DFT results

Calculations on an O atom (bonded to 1 In, 1 Ga and 1 Zn; 3.76 Å from the defect) at an O vacancy (charge +2; the missing O was bonded to 1 Ga and 2 Zn; nearest metals Zn at 1.9 Å, Zn at 2.0 Å, Ga at 2.2 Å, Zn at 3.3 Å and Ga at 3.5 Å) in amorphous InGaZnO4 with a low mass density of 5.24 g cm⁻³ with r²SCAN (remark: not checked against measurements; a learned potential made the glass; without the cell's charged background, about 0.2 eV higher per unit of positive charge; with the core hole its sign may differ) yield an initial-state O 1s core-level binding energy shift relative to the O average in the defect-free film of -0.36 eV and an initial-state O 1s core-level binding energy shift relative to the same atom in the defect-free structure of -0.19 eV.